Computed values

Calculations on ordered Ge-for-Si substitution (1 per 32 Si sites) in Si in Fd-3m (electrically neutral I-43m cell of Si31Ge, tensile test along [111], fully relaxed apart from the imposed strain) with DFT-PBEsol (remark: not checked against measurements; earlier instabilities weren't tested) yield a tensile σ_ideal (first true-stress peak) of 20.0 GPa, an engineering strain corresponding to the ideal tensile strength of 20 % and a change in ideal tensile strength relative to the pure host of -1.0 %.
With HSE06 on r2SCAN geometries, we obtain for ordered Sc-for-Al substitution (1 per 2 Al sites) in AlN in P63mc (wurtzite, charge-neutral AlScN2 supercell, space group P3m1, Sc occupying entire (0001) planes, uniaxial tension along [0001], other stress components relaxed) (remark: not checked against measurements; earlier instabilities weren't tested) a tensile σ_ideal (estimated at r2SCAN ε_peak) of 30.8 GPa.
With DFT (r2SCAN), we obtain for NiAl in Pm-3m (under uniaxial tension along [111], all other stress components relaxed) (remark: this method missed its lab check; in r2SCAN an instability sets in before the peak) a tensile σ_ideal (first true-stress peak) of 25.9 GPa and a σ_ideal/E of 0.081.
Calculations on GaN in P63mc (wurtzite structure, under a constant hydrostatic pressure of 4 GPa, in tension along [2-1-10], other stresses relaxed, stress and strain counted from the hydrostatic state) with RPBE (remark: not checked against measurements) yield a tensile σ_ideal (first true-stress peak) of 34.3 GPa and an engineering strain corresponding to the ideal tensile strength of 25 %.
With DFT-PBEsol, we obtain for TaN in P-6m2 (WC-type structure, under a constant hydrostatic tension of 2 GPa, in tension along [0001], other stresses relaxed, stress and strain counted from the hydrostatic state) (remark: not checked against measurements; in r2SCAN an instability sets in before the peak) a tensile σ_ideal (first true-stress peak) of 115.4 GPa and an engineering strain corresponding to the ideal tensile strength of 32.5 %.
With DFT-PBEsol, we obtain for InP in F-43m (under uniaxial tension along [211], all other stress components relaxed) (remark: the same calculation in r2SCAN missed its lab check) a tensile σ_ideal (first true-stress peak) of 12.5 GPa.
Calculations on a perfect crystal of bcc Mo (pulled normal to (321) at 0 K with the lateral lattice held and no shear, in its smallest cell, which allows no slip) with DFT-PBEsol (remark: not checked against measurements) yield a theoretical tensile strength from the maximum of the normal stress–strain curve of 45.6 GPa.
With DFT (r2SCAN), we obtain for ordered Cd-for-Ga substitution (1 per 8 Ga sites) in GaAs in F-43m (electrically neutral F-43m cell of Ga7CdAs8, tensile test along [111], fully relaxed apart from the imposed strain) (remark: not checked against measurements; earlier instabilities weren't tested) a tensile σ_ideal (first true-stress peak) of 11.7 GPa, an engineering strain corresponding to the ideal tensile strength of 15 % and a change in ideal tensile strength relative to the pure host of -10.9 %.